Computed values

At the HISS level, near-interfacial V_O defect containing 2 added H atoms, a-HfO₂ on a-SiO₂ (2.0 Å into the amorphous HfO2 from interface 1) (remark: one site in one model; a nearby site is lower; a lower state of another sort isn't counted; not checked against measurements) shows a binding energy against dissociation into 2 free H atoms (positive = bound), with charge +1 conserved of 4.09 eV. According to HISS, an O vacancy with added 2 H near the interface of amorphous Al2O3 on monolayer MoS2 (1.5 Å into the amorphous Al2O3 from interface 1) (remark: one site in one model; includes a wider rearrangement of the stack; a lower structure may be missing; not checked against measurements) has a binding energy against dissociation into 2 free H atoms (positive = bound), with charge +2 conserved of 4.40 eV and a binding energy (positive if bound) relative to 2 free H atoms (Fermi level at the CBM of monolayer MoS2) of 4.40 eV. According to r²SCAN, near-interfacial V_O defect containing 2 added H atoms, a-Hf₀.₅Zr₀.₅O₂ on a-SiO₂ (1.2 Å into the amorphous Hf0.5Zr0.5O2 from interface 1) (remark: one site in one model; a nearby site is lower; a lower state of another sort isn't counted; a lower structure may be missing; not checked against measurements) has a binding energy against dissociation into 2 free H atoms (positive = bound), with charge +2 conserved of 5.16 eV and a binding energy of 2 H relative to free atoms (positive = bound), with the Fermi level at midgap of amorphous Hf₀.₅Zr₀.₅O₂ of 5.16 eV. According to HISS, near-interfacial V_O defect containing 2 added H atoms, a-SiO₂ on a-InGaZnO₄ (2.2 Å into the amorphous InGaZnO4 from interface 2) (remark: one site in one model; the defect moves or rebonds away from this site; an unsure charge correction; a lower structure may be missing; the passivant doesn't stay bonded at the defect; includes a wider rearrangement of the stack; not checked against measurements) has a binding energy against dissociation into 2 free H atoms (positive = bound), with charge +2 conserved of 5.07 eV. At the r²SCAN level, an O-vacancy–2H complex near the interface of a SiO₂ overlayer on the polar Al₀.₂₅Ga₀.₇₅N faces (1.0 Å into the amorphous SiO2 from interface 1, the metal face, (0001), of Al0.25Ga0.75N against SiO2) (remark: one site in one model; includes a wider rearrangement of the stack; the passivant doesn't stay bonded at the defect; not checked against measurements) shows a dissociation energy into 2 free H atoms, Fermi level at the VBM of Al₀.₂₅Ga₀.₇₅N of 7.05 eV. At the HSE level, a V_Si-2H complex near the Si₄O₅N₂/Si(001) interface (3.4 Å into the Si from interface 1) (remark: one site in one model; a nearby site is lower; a lower state of another sort isn't counted; a broken-symmetry spin state; not checked against measurements) shows a binding energy against dissociation into 2 free H atoms (positive = bound), with charge 0 conserved of 6.50 eV and a binding energy of 2 H atoms with respect to free atoms, positive for bound, Fermi level at the middle of the Si band gap of 6.50 eV. According to HSE, near-interfacial V_O defect containing 2 added H atoms, a-ZrO₂ on a-SiO₂ (1.2 Å into the amorphous ZrO2 from interface 1) (remark: one site in one model; the defect moves or rebonds away from this site; a lower structure may be missing; the passivant doesn't stay bonded at the defect; a nearby site is lower; a lower state of another sort isn't counted; not checked against measurements) has an energy released on binding 2 free H atoms, for E_F = E_VBM of amorphous ZrO₂ of 10.01 eV and a binding energy of 2 H relative to free atoms (positive = bound), with the Fermi level at midgap of amorphous ZrO₂ of 4.94 eV.